Computed values

When a PdNiGe2(0 1 0) slab [P2_1/m] (film thickness 5.2 Å) is calculated with MACE-MPA-0 (machine-learned potential), the surface energy is 1.1 J/m2. We ran PBEsol on a RbPb2AsBr2(11-20) slab [P-6m2] (film thickness 4.3 Å) and found that its surface energy is 0.2 J/m2.